compound; space group; case; method; remark; result
Ba2TaO4; I4/mmm; neutral Ta-site vacancy (V(Ta)), supercell of 35 atoms; GGA-PBEsol; -; DOS within ~0.4 eV of E_F 0.000 states/eV per atom
RbAgAu2Se2; C2/m; -; PET-OMat-S+D3(BJ) (machine-learned potential); doubtful: it relaxed to a cell whose proportions differ from the given one's by over 8%; mean atomic volume 27.8 Å³ per atom
CaGa2P2O7; R32; -; r²SCAN; -; CBM effective mass 1.08 m0
ZrAuZn4; P6/mmm; neutral Zr-site vacancy (V(Zr)), 36-atom supercell, referenced to the pure elements; SevenNet-0 (machine-learned potential); -; defect formation energy 1.59 eV